{"compound": "Pd3CoPtNi5", "space_group": "Pm", "method": "PBEsol", "mean density of states in a window of roughly ±0.2 eV centred on EF [states/eV per atom]": 1.391, "spin polarization around the Fermi energy [%]": -68.61, "maximum atom-resolved spin moment [μB]": 1.969}
{"compound": "Y2IrPd3", "space_group": "R-3m", "system": "at 12 GPa", "method": "PBEsol", "mean density of states in a window of roughly ±0.2 eV centred on EF [states/eV per atom]": 0.720}